Calculated properties

tetragonal intermetallic Ni3Pt4Ga (I4/mmm) | r2SCAN | energy of formation -0.29 eV/atom
tetragonal intermetallic Nb8Rh23Al (P4/mmm) | r2SCAN | energy of formation -0.59 eV/atom
PbSnTe2 (R-3m) | r²SCAN+rVV10 | energy of formation -0.38 eV/atom
trigonal Ta4Ti20C12N (P-3m1) | r2SCAN | energy of formation -0.81 eV/atom